DFT results

gas-phase dissociative ionization e⁻ + CrO2HEt → CrO2Et⁺ + H + 2 e⁻ / ωB97M-V//ωB97X-D3(BJ) (remark: not checked against measurements) / thermochemical threshold energy at 0 K 11.21 eV
the gas-phase dissociative ionization e⁻ + SnCpMe3 → SnMe3 + Cp⁺ + 2 e⁻ / ωB97M-V//ωB97X-D3(BJ) (remark: not checked against measurements) / thermochemical threshold energy at 0 K 10.76 eV
gas-phase dissociative electron attachment e⁻ + TiCl2(NMe2)2 → TiCl2(NMe2)⁻ + NMe2 / ωB97M-V//ωB97X-D3(BJ) (remark: not checked against measurements) / thermochemical threshold energy at 0 K 1.72 eV
the gas-phase dissociative ionization e⁻ + Ir(CO)(NH3) → Ir(NH3) + CO⁺ + 2 e⁻ / r2SCAN-D4//ωB97X-D3(BJ) (remark: not checked against measurements) / thermochemical threshold energy at 0 K 17.74 eV